| Compound | Symmetry | System | Method | Result |
|---|---|---|---|---|
| TeMoS6 | P4/mmm | at 4 GPa | vdW-DF-C09 | volume per atom 27.9 Å^3/atom |
| BaNi$_{10}$Zr | P6/mmm, #191 | -1% (0001) biaxial strain | CHGNet 0.3.0 (machine-learned potential) | strain-induced change in total energy 2.087 meV atom⁻¹; average of the two in-plane principal stresses (tension taken as positive) -2.348 GPa |